DFT results

Crystal	Symmetry	System	Method	Result
(H3O)2C2O2N8	C2/m, no. 12	-	r2SCAN+rVV10	electrons per atom (filled shells, N 2p) 2.9; band centre from the valence band top (filled shells, N 2p) -4.83 eV
Cs4GaBr7	C2	-	r2SCAN+rVV10	mean electron mass 1.70 m_e
La4 S3 Sb1	Pmmm, no. 47	-	r2SCAN+rVV10	permittivity at 633 nm (ε1) 1.9; permittivity at 633 nm (ε2) 3.1
Cs1 Mn1 Pa1 Se4	P21/m, no. 11	-	r2SCAN+rVV10	energy of formation -1.37 eV/atom
Li3 S8 Sc3 Si1	R-3m, no. 166	-	r2SCAN	energy of formation -1.71 eV/atom
Ga1 Pd2 Te1	P21/c, no. 14	-	r2SCAN	field gradient Vzz (Ga) -5.12 ×10²¹ V/m²; field gradient's asymmetry (Ga) 0.68; quadrupole coupling size (Ga) 21.2 MHz; highest NQR line (Ga) 11.4 MHz; field gradient Vzz (Te) 15.3 ×10²¹ V/m²; field gradient's asymmetry (Te) 0.38
Cu2 Ni3	R-3m, no. 166	-	r2SCAN	net moment 0.00 μB/atom
Ge1 Li1 Zn1	P-6m2, no. 187	-	r2SCAN	interband ε2 (3 eV) 22; interband ε2 (5 eV) 8.1
Ru1 Sc1 Zn4	F-43m, no. 216	-	r2SCAN	bulk modulus 137 GPa
Ca7Tl2PbN2	Cmmm	-	r2SCAN	electrons per atom (filled shells, Pb 6p) 4.3; band centre from the Fermi level (filled shells, Pb 6p) -0.94 eV; electrons per atom (filled shells, N 2p) 4.9; band centre from the Fermi level (filled shells, N 2p) -1.80 eV
Cr1 Fe1 V4	P4/mmm, no. 123	-	r2SCAN	volume 12.6 Å³/atom
LiMg(SO4)F	P-1	-	r2SCAN	gap slope with pressure 80.4 meV/GPa; calculated gap slope with log volume -4.86 eV; calculated least direct gap slope with log volume -5.21 eV; hydrostatic bulk modulus 60.5 GPa
Co1 Cs2 F6 Sr1	Fm-3m, no. 225	-	r2SCAN+U	site moments (Co) 2.67 μB
Mn2 Se6 Tl3 Zr1	C2/m, no. 12	-	r2SCAN+rVV10	states at the Fermi level 0.31 per eV per atom
Ba1 Ce1 Cr1 O6 Sr1	P1, no. 1	-	r2SCAN+U	quadrupole coupling size (Sr) 15.0 MHz; highest NQR line (Sr) 2.48 MHz; field gradient Vzz (Cr) -8.09 ×10²¹ V/m²; field gradient's asymmetry (Cr) 0.10; quadrupole coupling size (Cr) 29.3 MHz; highest NQR line (Cr) 14.7 MHz
K2 Pu2 Se6 Zr1	C2/m, no. 12	-	r2SCAN+rVV10	nearest neighbours (Zr–Se) 2.72 Å; nearest neighbours (Pu–Se) 2.91 Å; nearest neighbours (K–Se) 3.26 Å
Ba5 Mg1	P4/mmm, no. 123	-	r2SCAN	resistivity times mean free path along worst axis 73.5 ×10⁻¹⁶ Ω m²; spin polarisation of current 6 %
Au2 Sc1 Sn1	Fm-3m, no. 225	Au-197 Moessbauer spectrometry	r2SCAN	quadrupole splitting (Au) 0.00 mm/s
Bi1 La1 O3	R-3, no. 148	-	r2SCAN shifted to the HSE06 gap	refractive index at 589 nm (across c) 2.25; refractive index at 589 nm (along c) 2.21
Ag5 Ca3	P-62m, no. 189	-	r2SCAN	interband ε2 (0.5 eV) 53; interband ε2 (0.75 eV) 19; interband ε2 (1 eV) 35; interband ε2 (1.25 eV) 23; interband ε2 (1.5 eV) 16; interband ε2 (2 eV) 6.6
Al1 Ca2 Zn1	P4/mmm, no. 123	-	r2SCAN	plasma frequency 5.37 eV; rms Fermi velocity 7.19 ×10⁵ m/s; resistivity times mean free path 13.1 ×10⁻¹⁶ Ω m²; lowest plasma frequency 4.71 eV; highest plasma frequency 5.67 eV; resistivity times mean free path along best axis 12.0 ×10⁻¹⁶ Ω m²
Cs3 I8 Mn2 Tl1	P-3m1, no. 164	-	r2SCAN+U+rVV10	volume 48.1 Å³/atom
Bi2 Ru1 Sc6	P-62m, no. 189	-	r2SCAN	quadrupole coupling size (Bi) 15.6 MHz; highest NQR line (Bi) 2.58 MHz
Ga1 K1 Se2	C2/c, no. 15	-	r2SCAN+rVV10	nearest neighbours (Ga–Se) 2.40 Å; nearest neighbours (K–Se) 3.26 Å
Fe2Pt3	Fdd2	-	r2SCAN	electrons per atom (filled shells, Fe 3d) 6.5; band centre from the Fermi level (filled shells, Fe 3d) -3.70 eV; electrons per atom (filled shells, Pt 5d) 9.0; band centre from the Fermi level (filled shells, Pt 5d) -3.71 eV
K3RuH7	Fmm2	-	r2SCAN	energy above hull 7 meV/atom; cohesive energy 2.63 eV/atom; density 2.50 g/cm³
Co1 Fe1 La6 Mg2	R3m, no. 160	-	r2SCAN	volume 30.9 Å³/atom
C8H8Br2O6	P21/c, no. 14	-	r2SCAN+rVV10 shifted to the HSE06 gap	refractive index at 589 nm (nearly perpendicular to the ab plane) 1.59; refractive index at 589 nm (along b) 1.96; refractive index at 589 nm (at 7° from a) 1.98
Al1 Hf1 Pt3	C2/m, no. 12	-	r2SCAN	quadrupole coupling size (Al) 2.65 MHz; highest NQR line (Al) 0.762 MHz
Al2 Cl8 In1 K1	R-3, no. 148	-	r2SCAN+rVV10	electrons per atom (filled shells, Cl 3p) 5.5; band centre from the valence band top (filled shells, Cl 3p) -2.10 eV
Co2 Mn1	Cmmm, no. 65	-	r2SCAN	colour CIELAB (L*) 78; colour CIELAB (a*) 4; colour CIELAB (b*) 3; colour CIELAB (C*) 5
Mg2 Ni3 P1	P63/mmc, no. 194	-	r2SCAN	field gradient Vzz (Mg) -1.48 ×10²¹ V/m²; field gradient's asymmetry (Mg) 0.00; quadrupole coupling size (Mg) 7.13 MHz; highest NQR line (Mg) 2.14 MHz; field gradient Vzz (Ni) 3.82 ×10²¹ V/m²; field gradient's asymmetry (Ni) 0.64